We ran rev-vdW-DF2 on the reaction TiCp(NH)Cl3* + H* → TiCp(NH)Cl2* + HCl* on N/Ti-terminated TiN(100) (remark: this method missed its lab check; a reactant or product has no intact minimum) and found that its activation barrier from the separately adsorbed reactants is 1.69 eV.